We ran DFT-HSE06 on an yttrium–carbon defect pair (Y(Zr)–C(O)) in HZO (space group Pc, no. 7) (polar orthorhombic phase, Hf and Zr in alternate (001) planes, charge +2, spin 1/2, on the O site with 2 Hf and 2 Zr at a mean 2.19 Å, about C1 symmetry, nucleus: O with 1 C at 1.39 Å, 2 Zr at 2.19 to 2.36 Å and 1 Hf at 2.27 Å, 1.39 Å from the atom with the most spin) and found that its isotropic ¹⁷O hyperfine coupling a is -9.77 MHz, its axial ¹⁷O hyperfine coupling b (A∥ = a + 2b) is -13.8 MHz, its quadrupole coupling eQVzz/h of ¹⁷O is -6.77 MHz, its field-gradient asymmetry η is 0.35, its net spin on the atom (in its Voronoi cell) is 0.083 electrons and its net s spin on the atom (in its PAW sphere) is 0.001 electrons.
When a hydrogen–yttrium defect pair (H(i)–Y(Al)) in α-aluminum oxide (space group R-3c, no. 167) (charge 0, spin 1/2, about C1 symmetry, nucleus: O with 3 Al at 1.83 to 1.96 Å, 1 H at 2.00 Å and 1 Y at 2.07 Å, 2.0 Å from the atom with the most spin) is calculated with DD-PBE0 on HSE06 geometries (remark: this charge is never the stable one), the isotropic ¹⁷O hyperfine coupling a is -48.1 MHz, the axial ¹⁷O hyperfine coupling b (A∥ = a + 2b) is -8.34 MHz, the quadrupole coupling eQVzz/h of ¹⁷O is 3.31 MHz and the net spin on the atom (in its Voronoi cell) is 0.046 electrons.
We ran PBEsol on HSE06 geometries on a hydrogen–tantalum defect pair (H(i)–Ta(Hf)) in hafnia (space group Pca21, no. 29) (charge -1, spin 1/2, about C1 symmetry, nucleus: O with 3 Hf at 2.05 to 2.14 Å and 1 Ta at 2.73 Å, 2.73 Å from the atom with the most spin) (remark: the electron may be partly the host's own) and found that its isotropic ¹⁷O hyperfine coupling a is -9.80 MHz, its axial ¹⁷O hyperfine coupling b (A∥ = a + 2b) is -0.83 MHz, its quadrupole coupling eQVzz/h of ¹⁷O is -1.21 MHz and its net spin on the atom (in its Voronoi cell) is 0.011 electrons.
We ran DFT-HSE06 on Hf on Ge's site next to P on Ge's site in alpha-quartz GeO2 (space group P3121) (charge 0, spin 1/2, about C1 symmetry, nucleus: O with 2 Ge at 1.73 to 1.79 Å, 1.79 Å from the atom with the most spin, the lower in isotropic coupling's size of 2 such) (remark: this charge is never the stable one) and found that its isotropic ¹⁷O hyperfine coupling a is -48.0 MHz, its axial ¹⁷O hyperfine coupling b (A∥ = a + 2b) is -20.2 MHz, its quadrupole coupling eQVzz/h of ¹⁷O is -6.66 MHz, its field-gradient asymmetry η is 0.86, its net spin on the atom (in its Voronoi cell) is 0.115 electrons and its net s spin on the atom (in its PAW sphere) is 0.006 electrons.
When Ir on Zr's site in monoclinic ZrO2 (space group P21/c) (charge +2, spin 3/2, about C1 symmetry, nucleus: O with 1 Ir at 1.98 Å and 3 Zr at 2.23 to 2.42 Å, 1.98 Å from the atom with the most spin) is calculated with r²SCAN on HSE06 geometries (remark: in a test radical the isotropic part was over 25% off the all-electron value), the isotropic ¹⁷O hyperfine coupling a is -7.07 MHz and the axial ¹⁷O hyperfine coupling b (A∥ = a + 2b) is 4.33 MHz.
We ran r²SCAN on HSE06 geometries on an yttrium–nitrogen defect pair (Y(La)–N(O)) in hexagonal lanthana (charge 0, spin 1/2, on the O site with 6 La at a mean 2.73 Å, about Cs symmetry, nucleus: O with 4 La at 2.36 to 2.40 Å, 3.1 Å from the atom with the most spin) (remark: in a test radical the isotropic part was over 25% off the all-electron value) and found that its isotropic ¹⁷O hyperfine coupling a is -1.84 MHz and its axial ¹⁷O hyperfine coupling b (A∥ = a + 2b) is -1.93 MHz.
When an antimony–nitrogen defect pair (Sb(Sn)–N(O)) in tetragonal rutile stannic oxide (charge +1, spin 1/2, about Cs symmetry, nucleus: O with 1 Sb at 2.00 Å and 2 Sn at 2.12 Å, 2.85 Å from the atom with the most spin, mean of 2 alike) is calculated with DFT-HSE06, the isotropic ¹⁷O hyperfine coupling a is -3.11 MHz, the axial ¹⁷O hyperfine coupling b (A∥ = a + 2b) is -3.36 MHz, the quadrupole coupling eQVzz/h of ¹⁷O is 6.91 MHz, the field-gradient asymmetry η is 0.56, the net spin on the atom (in its Voronoi cell) is 0.016 electrons and the net s spin on the atom (in its PAW sphere) is 0.001 electrons.
We ran PBEsol on HSE06 geometries on a vacancy of O next to a vacancy of O in β-Ga2O3 (space group C2/m) (charge +1, spin 1/2, on the O site with 3 Ga at a mean 1.91 Å and the O site with 3 Ga at a mean 1.87 Å, about C1 symmetry, nucleus: O with 3 Ga at 1.85 to 1.95 Å, 1.9 Å from the atom with the most spin) (remark: this charge is never the stable one) and found that its isotropic ¹⁷O hyperfine coupling a is -21.1 MHz, its axial ¹⁷O hyperfine coupling b (A∥ = a + 2b) is -5.94 MHz, its quadrupole coupling eQVzz/h of ¹⁷O is 6.73 MHz and its net spin on the atom (in its Voronoi cell) is 0.040 electrons.
We ran DD-PBE0 on HSE06 geometries on a copper–magnesium defect pair (Cu(i)–Mg(Si)) in alpha-quartz silicon dioxide (space group P3221, no. 154) (charge +2, spin 3/2, about C1 symmetry, nucleus: O with 1 Si at 1.62 Å, 1 Mg at 1.91 Å and 1 Cu at 1.92 Å, 3.24 Å from the atom with the most spin) and found that its isotropic ¹⁷O hyperfine coupling a is -15.3 MHz, its axial ¹⁷O hyperfine coupling b (A∥ = a + 2b) is -3.83 MHz and its net spin on the atom (in its Voronoi cell) is 0.064 electrons.
When a vacancy–titanium defect pair (Va(O)–Ti(Mg)) in magnesia (space group Fm-3m, no. 225) (charge -1, spin 3/2, about C4v symmetry, nucleus: O with 5 Mg at 2.07 to 2.09 Å and 1 Ti at 2.36 Å, 2.36 Å from the atom with the most spin) is calculated with DD-PBE0 on HSE06 geometries, the isotropic ¹⁷O hyperfine coupling a is 0.64 MHz, the axial ¹⁷O hyperfine coupling b (A∥ = a + 2b) is 0.14 MHz, the quadrupole coupling eQVzz/h of ¹⁷O is -0.11 MHz and the net spin on the atom (in its Voronoi cell) is 0.022 electrons.
We ran r²SCAN on HSE06 geometries on a vacancy–gallium defect pair (Va(O)–Ga(Ti)) in rutile (titania) (charge 0, spin 1/2, about C1 symmetry, nucleus: O with 3 Ti at 1.86 to 2.01 Å, 2.01 Å from the atom with the most spin) (remark: the defect's images may have set the spin's place; in a test radical the isotropic part was over 25% off the all-electron value) and found that its isotropic ¹⁷O hyperfine coupling a is 4.01 MHz and its axial ¹⁷O hyperfine coupling b (A∥ = a + 2b) is -2.08 MHz.
When substitutional iron on the hafnium site (Fe(Hf)) in zircon-type hafnium orthosilicate (charge -2, spin 2, about D2d symmetry, nucleus: O with 1 Si at 1.63 Å and 2 Hf at 2.08 to 2.32 Å, 4.56 Å from the atom with the most spin, mean of 4 alike) is calculated with DD-PBE0 on HSE06 geometries, the isotropic ¹⁷O hyperfine coupling a is -0.43 MHz, the axial ¹⁷O hyperfine coupling b (A∥ = a + 2b) is -0.16 MHz, the quadrupole coupling eQVzz/h of ¹⁷O is -2.85 MHz and the net spin on the atom (in its Voronoi cell) is 0.001 electrons.
We ran DFT-HSE06 on a technetium substitutional on gallium in InGaZnO4 (indium gallium zinc oxide) (space group No. 10) (Ga and Zn ordered in rows, charge +1, spin 3/2, about Cs symmetry, nucleus: O with 1 Ga at 1.87 Å, 1 Tc at 1.96 Å and 1 Zn at 2.05 Å, 1.96 Å from the atom with the most spin, mean of 2 alike) and found that its isotropic ¹⁷O hyperfine coupling a is -16.7 MHz, its axial ¹⁷O hyperfine coupling b (A∥ = a + 2b) is 4.08 MHz, its quadrupole coupling eQVzz/h of ¹⁷O is 5.05 MHz, its field-gradient asymmetry η is 0.02, its net spin on the atom (in its Voronoi cell) is 0.132 electrons and its net s spin on the atom (in its PAW sphere) is 0.006 electrons.
We ran DFT-HSE06 on a gallium–silver defect pair (Ga(Zn)–Ag(Zn)) in wurtzite zinc(II) oxide (space group P63mc, no. 186) (charge +1, spin 1/2, about C1 symmetry, nucleus: O with 3 Zn at 1.94 to 1.99 Å and 1 Ag at 2.08 Å, 2.08 Å from the atom with the most spin) and found that its isotropic ¹⁷O hyperfine coupling a is -19.7 MHz, its axial ¹⁷O hyperfine coupling b (A∥ = a + 2b) is -23.1 MHz, its quadrupole coupling eQVzz/h of ¹⁷O is -1.92 MHz, its field-gradient asymmetry η is 0.31, its net spin on the atom (in its Voronoi cell) is 0.136 electrons and its net s spin on the atom (in its PAW sphere) is 0.003 electrons.
When a nitrogen–hafnium defect pair (N(O)–Hf(Y)) in cubic yttria (space group Ia-3, no. 206) (charge +1, spin 1/2, on the Y site with 6 O at a mean 2.28 Å, about C1 symmetry, nucleus: O with 4 Y at 2.21 to 2.34 Å, 4.66 Å from the atom with the most spin) is calculated with r²SCAN on HSE06 geometries (remark: in a test radical the isotropic part was over 25% off the all-electron value), the isotropic ¹⁷O hyperfine coupling a is -5.80 MHz and the axial ¹⁷O hyperfine coupling b (A∥ = a + 2b) is -2.74 MHz.